Computed values

hexagonal ZnSnSSe in P6₃mc, under biaxial strain of +1% in the (0001) plane by GLLB-SC (remark: doubtful) => conduction-band effective mass 0.46 m_e
tetragonal carbon disulfide (CS₂) in P4₂/mnm by rev-vdW-DF2 (remark: doubtful) => conduction-band effective mass 1.11 m_e
orthorhombic dichlorodifluoromethane (CCl₂F₂) in Fdd2, external pressure of 2 GPa by PBEsol+D3 => conduction-band effective mass 2.72 m_e
trigonal ScLuAl₂O₆ in P3̄m1 by DFT-PBEsol => conduction-band effective mass 0.40 m_e
SrAl2ZrO6 in R32 by DFT-PBEsol => conduction-band effective mass 1.79 m_e
triclinic C₃H₅N₉ in P1̄, external pressure of 3 GPa by rVV10 => conduction-band effective mass 1.80 m_e
monoclinic Al₂Si₂O₇ in P2₁/c by DFT (LDA) => conduction-band effective mass 0.43 m_e
K2AuCuSe2 in C2/m, -0.75% biaxial strain in the (010) plane by DFT-PBEsol => conduction-band effective mass 0.32 m_e